Calculated properties

[DFT (r2SCAN)] F substituting for Cu at the Σ5 (310)[001] symmetric tilt grain boundary in fcc Cu, one F atom per 0.20 nm² of boundary, pulled along its normal at 0 K with the lateral lattice held, 40-site bicrystal 3.6 Å across at its narrowest with boundaries 12 Å apart, strain counted from the clean bicrystal's length (remark: not fully relaxed): distance from the center of the largest void to the nearest nucleus at 21% strain = 2.9 angstrom, peak sideways sliding between neighbouring atoms at ε = 21% = 2.7 angstrom
[DFT (r2SCAN)] hcp Ru symmetric tilt grain boundary with boundary plane (101̄5) and tilt axis [12̄10], pulled along its normal at 0 K with the lateral lattice held, 60-site bicrystal 2.7 Å across at its narrowest with boundaries 12 Å apart, 450 eV cutoff, strain counted from the clean bicrystal's length (remark: not fully relaxed): distance from the center of the largest void to the nearest nucleus at 18% strain = 3.1 angstrom, peak sideways sliding between neighbouring atoms at ε = 18% = 2.8 angstrom